Computed values

formula & symmetry & functional & ε″ (interband, 0.5 eV) & ε″ (interband, 0.75 eV) & ε″ (interband, 1 eV) & ε″ (interband, 1.25 eV) & ε″ (interband, 1.5 eV) & ε″ (interband, 2 eV) \\
\hline
Ba2AgGe & P21/m & DFT-r2SCAN & 6.3 & 13 & 20 & 18 & 16 & 11 \\